* amorphous indium gallium zinc oxide with an atomic ratio of In:Ga:Zn = 3:2:1, O atom (bonded to 1 In, 1 Ga and 2 Zn; 2.76 Å from the defect) at an O vacancy with one H 2.9 Å away (charge -1; as H on metal; the missing O was bonded to 1 In, 1 Ga and 2 Zn; the metals nearest to the vacant site are Ga at 1.7 Å, In at 1.9 Å, Zn at 2.2 Å, Zn at 2.3 Å and In at 3.6 Å): LAK on r2SCAN geometries (remark: such values missed their lab check; a learned potential made the glass; it may ionize in a larger cell; metals trap two of the electrons, and in HSE06 such forms are almost never as stable as charge +1) NQCC C_Q for ¹⁷O -4.09 MHz